1. ferroelectric o-phase (Pca21) ZrO₂ (001) layer between two grounded Mo (110) contacts, 8 cation planes thick, bcc Mo strained to fit the film, abrupt single-domain model, polarization counted from cubic fluorite, with 1/2 O added and 1/2 H added for each outermost cation at its top interface, polarized away from the top interface: r2SCAN+rVV10 (remark: the same calculation in HSE06 missed its lab check) electron Schottky barrier height with polarization pointing away from the interface 1.25 eV, E_C − E_F at the interface that the polarisation points towards 1.38 eV, hole Schottky barrier height with polarization pointing away from the interface 3.15 eV, Schottky barrier for holes Φ_Bp (P toward the contact) 3.02 eV
2. ferroelectric o-phase (Pca21) HfO₂ (001) layer between two grounded W (110) contacts, body-centred cubic W strained onto a film of 10 cation planes, atomically abrupt contacts, single-domain state, zero of polarisation at cubic fluorite: TASK on r2SCAN+rVV10 geometries (remark: the same calculation in HSE06 missed its lab check) electron Schottky barrier height with polarization pointing away from the interface 2.34 eV, E_C − E_F at the interface that the polarisation points towards 2.87 eV, hole Schottky barrier height with polarization pointing away from the interface 3.50 eV, Schottky barrier for holes Φ_Bp (P toward the contact) 2.98 eV
3. wurtzite-phase Ga₀.₆₇Sc₀.₃₃N (0001) layer between two grounded Zr-terminated ZrN (111) contacts, 8 cation planes across the film, ordered cation sublattice with zigzag chains of the minority species, film's in-plane lattice imposed on NaCl-type ZrN, no domain walls: PBEsol with a finer k-mesh on r2SCAN+rVV10 geometries (remark: the same calculation in HSE06 missed its lab check; an interface reacted; carriers spilled into the film in r2SCAN+rVV10, so barriers and fields reflect a pinned band edge, not the interface) electron Schottky barrier height with polarization pointing away from the interface -0.02 eV, E_C − E_F at the interface that the polarisation points towards 1.09 eV, hole Schottky barrier height with polarization pointing away from the interface 3.04 eV, Schottky barrier for holes Φ_Bp (P toward the contact) 1.94 eV
4. a shorted capacitor of polar (Pca21) Hf0.5Zr0.5O2 (001) between Ta-ended TaN(111) electrodes, 8 cation planes thick, ordered alloy, rock-salt TaN strained to fit the film, abrupt single-domain model, polarization counted from cubic fluorite, with 1/2 O added for each outermost cation at its top interface, polarized toward the top interface: PBEsol with a finer k-mesh on r2SCAN+rVV10 geometries (remark: the same calculation in HSE06 missed its lab check; an electrode reconstructed) electron Schottky barrier height with polarization pointing away from the interface 0.82 eV, E_C − E_F at the interface that the polarisation points towards 0.94 eV, hole Schottky barrier height with polarization pointing away from the interface 3.23 eV, Schottky barrier for holes Φ_Bp (P toward the contact) 3.11 eV
5. a shorted capacitor of polar (Pca21) Hf0.5Zr0.5O2 (001) between RuAl(110) electrodes, 8 cation planes thick, ordered alloy, CsCl-type RuAl strained to fit the film, abrupt single-domain model, polarization counted from cubic fluorite, with 1/2 O added and 1/2 H added for each outermost cation at its top interface, polarized away from the top interface: TASK on r2SCAN+rVV10 geometries (remark: the same calculation in HSE06 missed its lab check) electron Schottky barrier height with polarization pointing away from the interface 1.98 eV, E_C − E_F at the interface that the polarisation points towards 2.06 eV, hole Schottky barrier height with polarization pointing away from the interface 3.36 eV, Schottky barrier for holes Φ_Bp (P toward the contact) 3.29 eV
6. short-circuited NbN(111)/Hf₀.₅Zr₀.₅O₂(001)/NbN(111) capacitor with a polar Pca2_1 film and Nb-terminated electrodes, 8 cation monolayers, chemically ordered, rocksalt NbN epitaxially strained to the ferroelectric, atomically sharp interfaces, monodomain, P referenced to the Fm-3m fluorite phase: PBEsol with a finer k-mesh on r2SCAN+rVV10 geometries (remark: the same calculation in HSE06 missed its lab check; an electrode reconstructed; a band edge may be pinned at the Fermi level; electrons in the film probably pin an interface's barrier) E_C − E_F at the interface that the polarisation points towards 0.34 eV
7. wurtzite Al₀.₆₇Sc₀.₃₃N(0001) capacitor with short-circuited Pt(111) electrodes, N = 8 cation planes, ordered alloy, minority cation in zigzag chains, fcc Pt strained to the film, abrupt monodomain model, Nb monolayer substituted for the interfacial electrode plane at the top, polarization directed toward the bottom interface: PBEsol with a finer k-mesh on r2SCAN+rVV10 geometries (remark: the same calculation in HSE06 missed its lab check; an electrode reconstructed) electron Schottky barrier height with polarization pointing away from the interface 0.62 eV, E_C − E_F at the interface that the polarisation points towards 1.95 eV, hole Schottky barrier height with polarization pointing away from the interface 2.30 eV, Schottky barrier for holes Φ_Bp (P toward the contact) 0.97 eV
8. wurtzite-phase Al₀.₆₇Sc₀.₃₃N (0001) layer between two grounded Ti-terminated TiN (111) contacts, thickness 8 cation planes, minority-cation zigzag chains, B1 TiN at the film's in-plane lattice, abrupt single-domain model, top electrode's interfacial metal atoms all swapped for Nb, P pointing up, toward the top interface: RPBE on r2SCAN+rVV10 geometries (remark: the same calculation in HSE06 missed its lab check; the electrode is strained by up to 5.6%) electron Schottky barrier height with polarization pointing away from the interface 0.60 eV, E_C − E_F at the interface that the polarisation points towards 1.50 eV, hole Schottky barrier height with polarization pointing away from the interface 2.43 eV, Schottky barrier for holes Φ_Bp (P toward the contact) 1.54 eV
9. a shorted capacitor of polar (Pca21) Hf0.5Zr0.5O2 (001) between Ir(001) electrodes, 8 cation planes thick, ordered alloy, fcc Ir strained to fit the film, abrupt single-domain model, polarization counted from cubic fluorite: TASK on r2SCAN+rVV10 geometries (remark: the same calculation in HSE06 missed its lab check; the electrode is strained by up to 7.4%; an electrode reconstructed) electron Schottky barrier height with polarization pointing away from the interface 2.56 eV, E_C − E_F at the interface that the polarisation points towards 3.45 eV, hole Schottky barrier height with polarization pointing away from the interface 2.78 eV, Schottky barrier for holes Φ_Bp (P toward the contact) 1.89 eV
10. wurtzite Al₀.₆₇Sc₀.₃₃N(0001) capacitor with short-circuited Mo(110) electrodes, 8 cation planes thick, ordered alloy with zigzag chains of the rarer cation, bcc Mo strained to fit the film, abrupt single-domain model, with Al in place of the metal of the electrode's first plane at its top interface, polarized toward the top interface: PBEsol with a finer k-mesh on r2SCAN+rVV10 geometries (remark: the same calculation in HSE06 missed its lab check; an electrode reconstructed) electron Schottky barrier height with polarization pointing away from the interface 0.81 eV, E_C − E_F at the interface that the polarisation points towards 1.09 eV, hole Schottky barrier height with polarization pointing away from the interface 2.05 eV, Schottky barrier for holes Φ_Bp (P toward the contact) 1.77 eV
11. wurtzite AlN(0001) capacitor with short-circuited Al(111) electrodes, monodomain ferroelectric 12 cation layers thick, fcc Al constrained to its in-plane lattice, abrupt interfaces: PBEsol with a finer k-mesh on r2SCAN+rVV10 geometries (remark: the same calculation in HSE06 missed its lab check; an electrode reconstructed) electron Schottky barrier height with polarization pointing away from the interface 1.81 eV, E_C − E_F at the interface that the polarisation points towards 1.92 eV, hole Schottky barrier height with polarization pointing away from the interface 2.42 eV, Schottky barrier for holes Φ_Bp (P toward the contact) 2.30 eV
12. polar o-phase (Pca21) HfO₂ (111) layer between two grounded Pd (111) contacts, t_FE = 6 cation layers, Pd (fcc) strained to the FE, abrupt interfaces, single domain, P referenced to Fm-3m fluorite: PBEsol with a finer k-mesh on r2SCAN+rVV10 geometries (remark: the same calculation in HSE06 missed its lab check) electron Schottky barrier height with polarization pointing away from the interface 2.36 eV, E_C − E_F at the interface that the polarisation points towards 2.21 eV, hole Schottky barrier height with polarization pointing away from the interface 1.99 eV, Schottky barrier for holes Φ_Bp (P toward the contact) 2.15 eV